## ordered SnS1.5Se0.5 (Cm), isolated sheet, 2L
PBEsol+D3(BJ) results
harmonic mean of the directional hole effective masses: 0.435 m_e